crystal  case  theory  intrinsic atomic orbital charge on Au [e]  intrinsic atomic orbital charge on the ethylenediamine ligand [e]  intrinsic atomic orbital charge on the hydroxide ligand [e]  intrinsic atomic orbital charge on the most positive H [e]
[Au(C2H8N2)(OH)] (solvent: water)  linear, singlet, ligand bound by 1 amine N; ligand, in any protonation state: ethylenediamine  ωB97M-V/SMD//B3LYP-D4 with no outer waters  0.44  0.26  -0.70  0.378